First-principles data

We ran r2SCAN+rVV10 on InPb<sub>2</sub>KCl<sub>6</sub> (space group R3) and found that its DOS effective mass m<sub>d</sub>* of the conduction band is 6.9 mₑ, its effective density of states for electrons at T = 300 K is 4.6e+20 per cm³, its E<sub>CB2</sub> − E<sub>CB1</sub> is 0.37 eV, its hole mass is 2.6 mₑ, its density of states effective mass of holes is 2.5 mₑ and its N<sub>V</sub> (300 K) is 1e+20 per cm³.